baddeleyite-type hafnium(IV) oxide, complex of a barium-for-hafnium substitution and a barium-for-hafnium substitution (Ba$_{Hf}$–Ba$_{Hf}$), defect charge -1, electron spin 1/2, point symmetry ~C1
functional: DD-PBE0 on HSE06 geometries
remark: this charge is never the stable one
net spin on all the Ba atoms: 0.02 electrons
net spin on all the Hf atoms: -0.02 electrons
net spin on all the O atoms: 1.00 electrons